Calculated properties

When the etch reaction ScF3(s) + HBr(g) → ScF2Br(g) + HF(g) of solid ScF3 (Pm-3m) is calculated with ωB97M-V//r2SCAN+rVV10 (remark: only r2SCAN+rVV10 has a lab check's verdict), the overall reaction energy per atom removed is 3.86 eV.
We ran HSE06-D3(BJ)//r2SCAN+rVV10 on the reaction Zr* + 4 F* + 4 SiBr4(g) → Zr vacancy + ZrBr4(g) + 4 SiFBr3(g) at a top Zr atom (originally bonded to already come out onto the surface, 6.4 Å from its site, and has 6 F) on F-terminated m-ZrO2(-111) (18.0 F nm⁻²) (with surface reconstruction, 1.33 nm² surface cell) (remark: r2SCAN+rVV10 missed its lab check on which materials etch; the surface has many rebuilt forms, and lower ones may exist; the surface is metastable, as it has a lower form) and found that its overall reaction energy per atom removed is 1.25 eV.
We ran rev-vdW-DF2//r2SCAN+rVV10 on the reaction Al* + 3 F* + 2 Sn(acac)2(g) → Al vacancy + AlF(acac)2(g) + 2 SnF(acac)(g) at a top Al atom (originally bonded to 4 F and 2 O) on amorphous AlOF (in a rebuilt form of the surface, 1.39 nm² cell) (remark: r2SCAN+rVV10 missed its lab check on which materials etch; one site of one small amorphous model) and found that its overall reaction energy per atom removed is 3.28 eV.
When the reaction Al* + 3 F* + 3 HBr(g) → Al vacancy + AlBr3(g) + 3 HF(g) at a top Al atom (originally bonded to 5 F) on 5-fold site of α-AlF3(01-12) (1.92 nm² slab cell) is calculated with r2SCAN+rVV10 (remark: this method missed its lab check on which materials etch), the overall reaction energy per atom removed is 6.36 eV.
We ran rev-vdW-DF2//r2SCAN+rVV10 on the reaction Al* + 3 F* + CH4(g) → Al vacancy + AlF2(CH3)(g) + HF(g) at a top Al atom (originally bonded to 3 O and 3 F) on fluorinated α-Al2O3(0001) with 15.3 F/nm² (1.37 nm² slab cell) (remark: r2SCAN+rVV10 missed its lab check on which materials etch) and found that its overall reaction energy per atom removed is 5.68 eV.
We ran r2SCAN+rVV10 on the etch reaction LaF3(s) + HCl(g) → LaF2Cl(g) + HF(g) of bulk LaF3 (P-3c1) and found that its overall reaction energy per atom removed is 4.57 eV.
When the reaction Hf* + 4 F* + PMe3(g) → Hf vacancy + HfF4(PMe3)(g) at a top Hf atom (originally bonded to 6 F) on (100) surface of HfF4 (1.52 nm² slab cell) is calculated with r2SCAN+rVV10 (remark: not checked against measurements), the overall reaction energy per atom removed is 2.65 eV.
We ran rev-vdW-DF2//r2SCAN+rVV10 on the reaction Hf* + 4 Cl* + 2 NH3(g) → Hf vacancy + HfCl4(NH3)2(g) at a top Hf atom (originally bonded to 4 O and 3 Cl) on chlorinated m-HfO2(-111) with 9.2 Cl/nm² (1.31 nm² slab cell) (remark: not checked against measurements; includes the strain of a crowded layer; may include a rearrangement of the surface) and found that its overall reaction energy per atom removed is -1.02 eV.
When the reaction Hf* + 4 F* + 4 CH4(g) → Hf vacancy + Hf(CH3)4(g) + 4 HF(g) at a top Hf atom (originally bonded to 6 F) on amorphous HfOF2 (1.39 nm² slab cell) is calculated with HSE06-D3(BJ)//r2SCAN+rVV10 (remark: r2SCAN+rVV10 missed its lab check on which materials etch; one site of one small amorphous model), the overall reaction energy per atom removed is 11.89 eV.
When the reaction Cu* + I* + HNMe2(g) → Cu vacancy + Cu(NMe2)(g) + HI(g) at a top Cu atom (originally bonded to 3 I) on (110) surface of CuI (1.52 nm² slab cell) is calculated with rev-vdW-DF2//r2SCAN+rVV10 (remark: r2SCAN+rVV10 missed its lab check on which materials etch; includes a rearrangement of the surface; the vacancy's form may be peculiar to r2SCAN+rVV10), the overall reaction energy per atom removed is 4.85 eV.
We ran RPBE//r2SCAN+rVV10 on the reaction Hf* + 4 F* + 4 Sn(acac)2(g) → Hf vacancy + Hf(acac)4(g) + 4 SnF(acac)(g) at a top Hf atom (originally bonded to 6 F) on (100) surface of HfF4 (1.52 nm² slab cell) (remark: r2SCAN+rVV10 missed its lab check on which materials etch) and found that its overall reaction energy per atom removed is 0.43 eV.
When the reaction Ga* + 3 F* + Al(CH3)3(g) → Ga vacancy + GaF2(CH3)(g) + AlF(CH3)2(g) at a top Ga atom (originally bonded to 6 F) on GaF3(01-12) surface at a six-coordinate site (2.01 nm² slab cell) is calculated with r2SCAN+rVV10 (remark: this method missed its lab check on which materials etch), the overall reaction energy per atom removed is 3.05 eV.